[r2SCAN] HgAgF4 (space group I4/mcm, No. 140): phonon free energy F_ph(50 K) = 38 meV atom⁻¹, phonon free energy F_ph(100 K) = 34 meV atom⁻¹, phonon free energy F_ph(200 K) = 16 meV atom⁻¹, phonon free energy F_ph(298 K) = -12 meV atom⁻¹, phonon free energy F_ph(600 K) = -138 meV atom⁻¹, phonon free energy F_ph(1000 K) = -364 meV atom⁻¹
[r2SCAN] ZnAuF6 (space group P21/c): 1D u_rms(Zn) at 298 K = 0.101 Å, 1D u_rms(Au) at 298 K = 0.088 Å, 1D u_rms(F) at 298 K = 0.129 Å
[r2SCAN + SOC] PbS (space group Pnma, No. 62), electrons (remark: The undoped crystal's own electrons and holes change the coefficient by 10 μV/K or more up to 10¹⁸ per cm³ at 900 K, and the second set's often at heavier doping and lower temperature too. Those values hang on the gap, and on giving electrons and holes the same relaxation time. r2SCAN usually makes a gap too narrow. HSE06 gives these bands a gap of 1.31 eV): maximum power factor per unit relaxation time (PF/τ) for Seebeck magnitudes ≥ 100 μV/K at 300 K = 8.9 ×10¹⁰ W/(m K² s), maximum power factor per unit relaxation time (PF/τ) for Seebeck magnitudes ≥ 100 μV/K at 600 K = 54 ×10¹⁰ W/(m K² s)
[r2SCAN+rVV10 and r2SCAN] LiRbBr2 (space group Cmcm, No. 63): strongest infrared line wavenumber = 278 1/cm, I_IR of the strongest band = 179 km/mol, total infrared intensity = 574 km/mol, highest infrared-active longitudinal optical mode frequency = 372 1/cm